ZnInGaO4 (space group R3m, #160), interstitial chromium (Cr_i) by DD-RSH-CAM (remark: a lower state may be missing; less sure for a partly filled d or f shell; the host's gap may be too wide; the guest may have taken a host atom's site; this method missed its lab check) => transition level (4+/3+) above Ev 1.22 eV, transition level (4+/3+) below Ec 3.25 eV
zinc-blende ZnTe, carbon-for-zinc substitution (CZn) by HSE06 hybrid DFT (remark: spin-orbit coupling matters here, and is left out) => double donor level (2+/+) above Ev 0.31 eV, double donor level (2+/+) below Ec 2.01 eV, donor level (+/0) above Ev 0.63 eV, donor level (+/0) below Ec 1.69 eV, transition level (0/2-) above Ev 1.72 eV, transition level (0/2-) below Ec 0.61 eV
cubic CeO2, zinc-for-cerium substitution (ZnCe) by HSE06 hybrid DFT (remark: r2SCAN misplaces the host's 4f levels; the host's gap may be too narrow) => transition level (0/2-) above Ev 1.79 eV, transition level (0/2-) below Ec 1.84 eV
O_i in a-In-Zn-O (In:Zn = 2:1), at a site where it rests at charge 0 as a peroxide ion, with O bonded to In at 2.21 Å, In at 2.27 Å, In at 2.27 Å, and O bonded to In at 2.09 Å, In at 2.36 Å, In at 2.64 Å by r2SCAN meta-GGA (remark: a learned potential made the glass; not checked against measurements, and a related check on crystals missed; one site in one model) => transition level (0/2-) above Ev 0.28 eV